Simulation summary

Na<sub>4</sub>In<sub>3</sub>SbSe<sub>8</sub> (R-3m)
functional: r²SCAN+rVV10
formation energy from the elements: -0.9 eV/atom

CsCl-type LiPb
functional: r2SCAN
elastic constant C<sub>11</sub>: 43.9 GPa
elastic constant C<sub>12</sub>: 31.3 GPa
elastic constant C<sub>44</sub>: 15.4 GPa

ScIr6Al5 (Immm)
functional: r2SCAN
Fermi-level DOS including spin-orbit effects: 0.16 per eV per atom
cohesive energy per atom with spin-orbit coupling (SOC): 6.05 eV/atom

ZnTi<sub>4</sub>N<sub>2</sub>S (P-6m2)
functional: r2SCAN
orbital-resolved DOS at E<sub>F</sub> for Zn 3d (eV⁻¹ per Zn atom): 0.014
orbital-resolved DOS at E<sub>F</sub> for Ti 3d (eV⁻¹ per Ti atom): 0.88
orbital-resolved DOS at E<sub>F</sub> for N 2p (eV⁻¹ per N atom): 0.035
orbital-resolved DOS at E<sub>F</sub> for S 3p (eV⁻¹ per S atom): 0.071

CaMoB<sub>3</sub> (P2<sub>1</sub>/m)
functional: r2SCAN
real part of the dielectric function at 633 nm: 2.3
Im(ε) at 633 nm: 18

LiBaPuTe<sub>3</sub> (Cmcm)
functional: r²SCAN+rVV10
hole effective mass along [100]: 0.42 mₑ
hole effective mass along the b axis: 1.3 mₑ
m*<sub>h</sub>,∥c: 2.8 mₑ

Rb<sub>3</sub>LiTi<sub>7</sub>O<sub>16</sub> (P1)
functional: r2SCAN
mean atomic volume: 14 Å³/atom

CoNb<sub>4</sub>C<sub>2</sub>S<sub>4</sub> (P2/m)
functional: r2SCAN
mean Bader charge on cobalt atoms: 0.79 e
mean Bader charge on niobium atoms: 1.74 e
mean Bader charge on carbon atoms: -1.90 e
mean Bader charge on sulfur atoms: -0.99 e